Computed values

crystal  space group  method  remark  computed band gap [eV]  measured
Rb₄Sr₂ZrNbO₇N  P1, No. 1  DD-RSH-CAM with spin-orbit coupling  -  5.63  -
HfTa₂Ir₂CuInSn₂  Imm2, No. 44  DFT (r2SCAN)  -  0.98  -
TcB₃O₈  P2₁2₁2₁, No. 19  r2SCANh  -  3.83  -
Ba₃As₂Se₆  R3c, No. 161  hybrid DFT (HSE06)  -  2.67  -
ordered Mg₀.₂₅Hg₀.₇₅S  I4̄2m, No. 121  DD-RSH-CAM with spin-orbit coupling  -  1.71  -
PbHfO4  P2/c  DD-r2SCANH with spin-orbit coupling  -  3.67  -
calcium lutetium oxide (CaLu₂O₄)  Fd3̄m, No. 227  r2SCANh  -  5.18  -
La₅YSc₄Al₅SiO₂₃N  P1, No. 1  hybrid DFT (HSE06)  -  4.05  -
intermetallic NdMg₁₂  I4/mmm, No. 139  DFT (r2SCAN)  4f levels left out  0.00  -
CsBSe2  R-3c  hybrid DFT (HSE06)  -  3.39  -
thallium lutetium oxide (TlLuO₂)  R3̄m, No. 166  DFT (r2SCAN)  -  1.31  -
strontium aluminum germanide (SrAl₂Ge₂)  P3̄m1, No. 164  hybrid DFT (HSE06)  -  0.00  -
In4SbP3  I-42m  hybrid DFT (HSE06)  -  0.95  -
Zr₂N₂Se  P3̄m1, No. 164  hybrid DFT (HSE06)  -  1.13  -
WS2  P-62c  hybrid DFT (HSE06)  -  1.81  WS2 (P63/mmc): band gap 1.35 eV (indirect, bulk)
intermetallic OsIr₂  P3₁12, No. 151  r2SCAN+rVV10  -  0.00  -